{"compound": "SrPbCuO3", "space_group": "Imm2, No. 44", "system": "at 2.5 GPa", "method": "DFT-PBEsol", "lattice constant a [Å]": 3.473, "lattice constant b [Å]": 3.910, "c-axis lattice parameter [Å]": 12.57, "D_calc [g/cm³]": 7.907, "average nearest-neighbor distance ⟨dNN⟩ [Å]": 2.118}